Calculated properties

compound	symmetry	method	result
thallium copper rhodium selenide (TlCuRh2Se4)	R3m, no. 160	r2SCAN+rVV10	density 7.95 g/cm³; cohesive energy 4.03 eV/atom; states at Fermi level 0.307 per eV per atom
sodium tetraborate (Na2B4O7)	I41cd, no. 110	DFT-r2SCAN	calculated least direct gap 6.39 eV